formula	space group	system	theory	result
HfMoAs	P-62m	-	SOGGA	density of states within about 0.2 eV of the Fermi level 0.393 states/eV per atom
IrInO4(001) slab	P2/c	7.9 Å film	LDA (VWN)	density of states within about 0.2 eV of the Fermi level 0.698 states/eV per atom
PdAuAgIn	I-4m2	-	DFT (PBEsol)	lattice constant a 4.143 Å; lattice constant c 7.889 Å
InAl4P5	I-4m2	Sn_In center, 1 in 5	hybrid DFT (HSE06)	calculated widest gap near the Fermi level 2.171 eV; calculated gap between filled and empty levels 0.000 eV